Computed values

At the HSE06 level, BaSr5Se3Te3 [Cm] (remark: doubtful: it includes the strain energy of another functional's geometry) shows a mixing enthalpy with respect to R-3m Ba2SeTe and R-3m Sr2SeTe of 6.986 meV atom⁻¹.